a half-Heusler titanium nickel tin(1 1 0) slab (d$_{slab}$ = 8.3 Å) was studied in PBEsol, where its mean distance to the closest neighbouring atom equals 2.444 Å, its film thickness measured between the outermost atomic centers equals 6.599 Å and its minimum nearest-neighbour distance equals 2.344 Å. Within LDA, $\mathrm{Ta_{Nb}}$ (site 5 of 5) in N$_8$Nb$_7$Ti (Pmm2, no. 25) (14.3% Ta substitution) is found to have a density of states N(E) averaged over approximately E$_F$ ± 0.4 eV of 0.280 states/eV per atom. The (10-10) surface of NiAs-type SnCu (P63/mmc) (14.1 Å film) was studied in PBE+D3(BJ), where its work function equals 4.32 eV. BInP$_2$ (R3m, no. 160) was studied in PBE (remark: doubtful: the gap is so narrow that the bands may be crossed or inverted), where its calculated direct band gap equals 0.191 eV.